## reaction CoCl2* + Al* → AlCl* + CoCl* on Al/Co-terminated CoAl(110) precovered with 14.3 Al per nm², 0.91 nm² cell
rev-vdW-DF2 results
remark: the barrier may be too low, as DFT didn't follow the whole path; DFT didn't follow the whole path
Co-Cl bond length in the transition state (breaking bond): 3.06 angstrom
TS Cl···Al distance (bond formation): 2.17 angstrom
magnitude of the imaginary vibrational wavenumber at the saddle point, slab kept rigid: 54 cm-1
net Bader charge on the adsorbate in the activated complex: -2.32 e
zero-point vibrational energy correction to the forward reaction barrier: -0.01 eV